Crystal; Space group; System; Method; Remark; Static dielectric constant
alpha-Sr3P2O8; R-3m; +0.8% biaxial strain in the (0001) plane; LDA; -; 20.3
MgZnO2; P4/mmm; -4.5% uniaxial strain along [100], other dimensions held; PBEsol; -; 13.9
LiF2H; R-3m, No. 166; (0001) in-plane biaxial strain of -2%; PBE; -; 8.8
HT-LiCoO2; -; -; PBEsol; doubtful; 16.2